DFT results

Crystal & Space group & Functional & Result \\
\hline
LuAg$_{4}$ & I4/m & r²SCAN & interband ε2 (0.5 eV) 15; interband ε2 (0.75 eV) 10; interband ε2 (1 eV) 11; interband ε2 (1.25 eV) 28; interband ε2 (1.5 eV) 43; interband ε2 (2 eV) 23 \\
La8Ag & I4/mmm & r²SCAN & interband ε2 (3 eV) 7.1; interband ε2 (5 eV) 3.6 \\
Zr4CN & I41md & r²SCAN & interband ε2 (3 eV) 10; interband ε2 (5 eV) 9.1 \\
Hf5Ru6In & Immm & r²SCAN & interband ε2 (0.5 eV) 23; interband ε2 (0.75 eV) 15; interband ε2 (1 eV) 16; interband ε2 (1.25 eV) 23; interband ε2 (1.5 eV) 26; interband ε2 (2 eV) 20 \\
La$_{3}$Ni$_{3}$Si$_{7}$ & Amm2 & r²SCAN & interband ε2 (3 eV) 14; interband ε2 (5 eV) 11 \\
SrPt$_{2}$B & P6$_{2}$22 & r²SCAN & interband ε2 (3 eV) 10; interband ε2 (5 eV) 6.1 \\
Sc6As3P2S & C2/m & r²SCAN & interband ε2 (3 eV) 11; interband ε2 (5 eV) 8.8 \\
Ba$_{2}$AlSb$_{2}$ & Ibam & r²SCAN+rVV10 & interband ε2 (3 eV) 11; interband ε2 (5 eV) 7.5 \\